Simulation summary

According to r2SCAN+rVV10, the reaction O-ZnCl* + H2O → O-Zn(OH)* + HCl (co-reactant's ligand exchange; following O-H* + ZnCl2 → O-ZnCl* + HCl; the grafted Zn is bonded to one O and one OH of the surface) on hydroxylated bixbyite In2O3(111), with 3.4 bridging OH per nm² (1.78 nm² cell) has a Zn-O internuclear distance across the new bond in the optimized product structure of 1.79 Å.